{"compound": "monoclinic ordered In0.75Al0.125Ga0.125N", "space_group": "No. 8", "method": "PBE", "energy of mixing from In3GaN4 and In3AlN4 in the Pm structure [meV/atom]": 0.322}